{"formula": "alpha-NaAlO2", "sg": "R-3m", "xc": "PBE0", "net magnetic moment μ [Bohr magnetons per atom]": 0.0}
{"formula": "Ca2VO4", "sg": "Fd-3m", "xc": "r2SCAN meta-GGA", "remark": "the magnetic order is undecided", "net magnetic moment μ [Bohr magnetons per atom]": 0.0}
{"formula": "Pd2PtCu", "sg": "Imma", "xc": "r2SCAN meta-GGA", "net magnetic moment μ [Bohr magnetons per atom]": 0.0}
{"formula": "K2FeIO6", "sg": "Fm-3m", "xc": "r2SCAN meta-GGA", "net magnetic moment μ [Bohr magnetons per atom]": 0.0}
{"formula": "BaZnSb2", "sg": "P4/nmm", "xc": "r2SCAN meta-GGA", "net magnetic moment μ [Bohr magnetons per atom]": 0.0}
{"formula": "TaMnBe", "sg": "Imma", "xc": "r2SCAN meta-GGA", "net magnetic moment μ [Bohr magnetons per atom]": 0.0}
{"formula": "LiYSeS", "sg": "P212121", "xc": "r2SCAN meta-GGA", "net magnetic moment μ [Bohr magnetons per atom]": 0.0}
{"formula": "cesium octafluororhenate(VII) (CsReF8)", "sg": "P422", "xc": "DFT (PBE)", "net magnetic moment μ [Bohr magnetons per atom]": 0.0}
{"formula": "Sc5Rh", "sg": "Cmcm", "xc": "DFT (PBE)", "net magnetic moment μ [Bohr magnetons per atom]": 0.0}
{"formula": "ThTi2N4", "sg": "P212121", "xc": "r2SCAN meta-GGA", "net magnetic moment μ [Bohr magnetons per atom]": 0.0}
{"formula": "KMnOF3", "sg": "Pmmm", "xc": "r2SCAN+U", "net magnetic moment μ [Bohr magnetons per atom]": 0.0}
{"formula": "Co2Cr3MoS8", "sg": "R-3m", "xc": "r2SCAN meta-GGA", "net magnetic moment μ [Bohr magnetons per atom]": 0.4}
{"formula": "Ba3Al3C16", "sg": "P6/mmm", "xc": "r2SCAN+rVV10", "net magnetic moment μ [Bohr magnetons per atom]": 0.0}
{"formula": "U2VN4", "sg": "I4/mmm", "xc": "r2SCAN meta-GGA", "net magnetic moment μ [Bohr magnetons per atom]": 0.1}
{"formula": "KYTe2", "sg": "R-3m", "xc": "DFT (PBE)", "net magnetic moment μ [Bohr magnetons per atom]": 0.0}
{"formula": "Li7Ge2O6F3", "sg": "Cmc21", "xc": "r2SCANh", "net magnetic moment μ [Bohr magnetons per atom]": 0.0}
{"formula": "Tl2MgF4", "sg": "I4/mmm", "xc": "DFT (PBE)", "net magnetic moment μ [Bohr magnetons per atom]": 0.0}
{"formula": "ZrCuSiAs-type SrFeAsF", "xc": "r2SCAN meta-GGA", "net magnetic moment μ [Bohr magnetons per atom]": 0.0}
{"formula": "LiIrB", "sg": "Fddd", "xc": "r2SCAN meta-GGA", "net magnetic moment μ [Bohr magnetons per atom]": 0.0}
{"formula": "HgCrSiF6", "sg": "P4/m", "xc": "r2SCAN+U", "net magnetic moment μ [Bohr magnetons per atom]": 0.0}
{"formula": "CaFeRhAs2", "sg": "I-4m2", "xc": "r2SCAN meta-GGA", "net magnetic moment μ [Bohr magnetons per atom]": 0.0}
{"formula": "PrAgGe", "sg": "P63mc", "xc": "DFT (PBE)", "remark": "4f moments left out", "net magnetic moment μ [Bohr magnetons per atom]": 0.0}
{"formula": "NiCuZnGa", "sg": "F-43m", "xc": "r2SCAN meta-GGA", "net magnetic moment μ [Bohr magnetons per atom]": 0.0}
{"formula": "CsKP3", "sg": "Fmmm", "xc": "LAK", "net magnetic moment μ [Bohr magnetons per atom]": 0.0}
{"formula": "tetragonal bismuth oxybromide", "xc": "vdW-DF3-opt2", "net magnetic moment μ [Bohr magnetons per atom]": 0.0}
{"formula": "Li2IBr", "sg": "Pmc21", "xc": "r2SCAN+rVV10", "net magnetic moment μ [Bohr magnetons per atom]": 0.0}
{"formula": "Ca7Sb3ON", "sg": "Cmmm", "xc": "r2SCAN+rVV10", "net magnetic moment μ [Bohr magnetons per atom]": 0.0}
{"formula": "Ti9Rh7", "sg": "Pm-3m", "xc": "DFT (PBE)", "net magnetic moment μ [Bohr magnetons per atom]": 0.0}
{"formula": "WCoP", "sg": "Pnma", "xc": "r2SCAN meta-GGA", "net magnetic moment μ [Bohr magnetons per atom]": 0.0}
{"formula": "LuPS", "sg": "P21/m", "xc": "r2SCAN meta-GGA", "net magnetic moment μ [Bohr magnetons per atom]": 0.0}
{"formula": "Sm4Pt7Al6", "sg": "Im-3m", "xc": "DFT (PBE)", "remark": "4f moments left out", "net magnetic moment μ [Bohr magnetons per atom]": 0.0}
{"formula": "LuMgPt", "sg": "Pnma", "xc": "r2SCAN meta-GGA", "net magnetic moment μ [Bohr magnetons per atom]": 0.0}